Calculated properties

P42/mnm SnO₂ with [W_Sn] = 1.7×10²¹ cm⁻³ (6.25% of Sn sites), periodic array of neutral dopants, at the undoped r2SCAN lattice, no spin-orbit coupling; HSE06 on r2SCAN geometries (remark: this method missed its lab check; dopant states pin the Fermi level, so the carrier count is an estimate); increase in the optical gap ΔEg,opt (undoped host, rigid bands, equal electron density) 0.771 eV; optical effective mass for the same electron doping modeled by a rigid Fermi-level shift in the undoped host 0.304 mₑ; bare plasma frequency ωp of the pristine host under rigid-band n-type doping to the same carrier density 1.25 eV
OH-terminated SiO₂(101) (α-cristobalite, single silanols, 4.9 OH nm⁻²), etch step (*O)2(*S)SiF + HF(g) + H2O(g) → (*O)2SiF2 + *SH + H2O(g) (HF breaking the Si-S back bond, with H2O as the proton's relay; S in place of one of the site's O neighbours), 1.63 nm² cell; transition-state theory on r2SCAN+rVV10 (remark: this method missed its lab check on barriers; the products lie above the transition state); base-10 logarithm of the first-order rate constant in s⁻¹ for reaction of the adsorbed reactant at 25 °C -1.6; base-10 logarithm of the first-order rate constant in s⁻¹ for reaction of the adsorbed reactant at 250 °C 4.2; base-10 logarithm of the first-order rate constant in s⁻¹ for reaction of the adsorbed reactant at 600 °C 7.3